First-principles data

Within ωB97X-D3(BJ), AlCl₃ + PH₃ → Al(PH₂)Cl₂ + HCl (gas-phase protonolysis) is found to have a d(Al–P) of the new bond in the first product of 2.28 angstrom, an Al–P Mayer bond order in the first product (new bond) of 1.15, a Hirshfeld partial charge on the Al atom of the first product of 0.47 e, a H–Cl internuclear separation for the new bond in the second-listed product of 1.28 angstrom and a MBO(H–Cl) for the new bond in the second product of 0.99.
Within HSE06, F at an interstitial site next to a Cl atom occupying an O lattice site in monoclinic ZrO$_2$ (P2$_1$/c) (charge -1, spin 1/2, on the O site with 3 Zr at a mean 2.09 Å, about C1 symmetry, nucleus: Zr with 7 O at 2.05 to 2.28 Å, 5.63 Å from the atom with the most spin) (remark: hardly checked against measurements for such a metal; much of the isotropic part may be the PAW potential's error; the isotropic part is numerically unsure by about 3 MHz; the orbital term is left out, and may be large; the isotropic part lacks core polarization) is found to have an A(⁹¹Zr) principal value (smallest in magnitude) of -3.80 MHz, a ⁹¹Zr hyperfine interaction tensor eigenvalue of second-largest magnitude of -4.32 MHz and an A(⁹¹Zr) principal value (largest in magnitude) of -4.55 MHz.